Simulation summary

Within r2SCAN+rVV10, the band of the O-H stretch of OH bonded to Al and Zn (one mode per cell) at the reacting site after the step O-AlCl2* + H2O → O-AlCl(OH)* + HCl (earlier: AlCl3 monomer binds at O-H and loses Cl as HCl) on amorphous InGaZnO4 with 6.9 OH per nm² (1.2 nm² cell) (remark: one small patch, and a learned potential made the glass; noisy force constants; the product may have lower forms) is found to have a longitudinal interatomic force constant (Cartesian IFC) of the bond of 49.9 eV/Å².